Simulation summary

1. BaLaTi2O6 [P4/mmm]: r2SCAN meta-GGA density 6.24 g/cm³, energy above competing phases -12 meV/atom, cohesive energy 6.74 eV/atom, states at Fermi level 0.28 per eV per atom
2. Ge2IrSi21O48 [C2, #5]: r2SCAN meta-GGA density 3.06 g/cm³, energy above competing phases 69 meV/atom, cohesive energy 6.23 eV/atom
3. Ti3Tc2Cd intermetallic [P4/mmm, #123]: r2SCAN meta-GGA density 7.75 g/cm³, energy above competing phases -29 meV/atom, cohesive energy 5.03 eV/atom, states at Fermi level 0.68 per eV per atom
4. silver arsenide (AgAs2) [C2/c, #15]: r2SCAN meta-GGA density 6.54 g/cm³, cohesive energy 2.83 eV/atom, states at Fermi level 0.32 per eV per atom
5. calcium zinc tin arsenide (CaZn7Sn8As16) [I-4, #82]: r2SCAN meta-GGA density 5.27 g/cm³, energy above competing phases 40 meV/atom, cohesive energy 2.92 eV/atom
6. Ba3V2O8 [R-3m]: r2SCAN meta-GGA density 5.16 g/cm³, energy above competing phases -141 meV/atom, cohesive energy 6.08 eV/atom [experimental value: density 5.14 g/cm³ (hexagonal, 298 K)]
7. calcium titanium oxide (CaTiO3) [R3c, #161]: r2SCAN meta-GGA density 3.98 g/cm³, energy above competing phases 10 meV/atom, cohesive energy 6.50 eV/atom [experimental value: CaTiO3 (perovskite, Pnma): density 4 g/cm³ (approximate)]
8. hafnium nitride (Hf3N) [R-3c, #167]: r2SCAN meta-GGA density 13.19 g/cm³, energy above competing phases 23 meV/atom, cohesive energy 7.06 eV/atom, states at Fermi level 0.65 per eV per atom
9. Rb2(N3)Br [P4/mbm]: r2SCAN+rVV10 density 3.49 g/cm³, energy above competing phases -7 meV/atom, cohesive energy 3.74 eV/atom
10. NiAs-type ScTe: r2SCAN+rVV10 density 5.64 g/cm³, energy above competing phases -15 meV/atom, cohesive energy 4.70 eV/atom, states at Fermi level 0.68 per eV per atom [experimental value: density 5.65 g/cm³ (hexagonal, 298 K)]
11. radium ruthenium germanide (RaRu2Ge2) [Fddd, #70]: r2SCAN meta-GGA density 8.58 g/cm³, energy above competing phases -108 meV/atom, cohesive energy 4.82 eV/atom, states at Fermi level 0.27 per eV per atom
12. K2BeO2 [P21/c]: r2SCAN meta-GGA density 2.49 g/cm³, energy above competing phases 1 meV/atom, cohesive energy 4.24 eV/atom
13. cesium sodium telluride (CsNaTe) [P4/nmm, #129]: r2SCAN+rVV10 density 3.97 g/cm³, energy above competing phases -51 meV/atom, cohesive energy 2.71 eV/atom
14. indium aluminum tin phosphide (In17Al18SnP36) [Pm, #6]: r2SCANh density 3.70 g/cm³, energy above competing phases 31 meV/atom
15. cesium telluride (Cs2Te) [Pnma, #62]: r2SCAN meta-GGA density 4.09 g/cm³, energy above competing phases -166 meV/atom, cohesive energy 2.45 eV/atom [experimental value: density 4.3 g/cm³ (pycnometric)]
16. NiCu2 [P-3m1]: DFT (PBEsol) density 9.42 g/cm³, energy above competing phases 1 meV/atom, states at Fermi level 0.62 per eV per atom